Computed values

According to HSE06, a sheet of W2SeTe3 (remark: doubtful) has an E_vac − E_CBM of 3.4 eV. At the TASK level, the (100) face of CdZn2SeTe2 [#119] (t_film = 8.6 Å) shows an E_vac − E_CBM of 3.0 eV. According to PBEsol, the (100) surface of Hg2Zn3Te5 [I-4m2] (4.4 Å film) has an E_vac − E_CBM of 3.5 eV. At the LDA+U level, the (110) face of Sr2V2O7 [#12] (t_film = 11.8 Å) shows an E_vac − E_CBM of 2.5 eV. According to PBEsol, the (11-20) surface of Mg2Cd3S3Te2 [R3m] (8.5 Å film) has an E_vac − E_CBM of 3.9 eV. According to r²SCAN, the (010) surface of MgCdHgS3 [Imm2] (6.2 Å film) has an E_vac − E_CBM of 4.0 eV. At the HSE06 level, the (110) face of La2OSe2 [#36] (t_film = 12.0 Å) shows an E_vac − E_CBM of 3.2 eV. At the HSEsol level, a two-dimensional structure of ordered MoSSe0.5Te0.5 [#8] (2 layers thick) (remark: doubtful) shows an E_vac − E_CBM of 4.8 eV.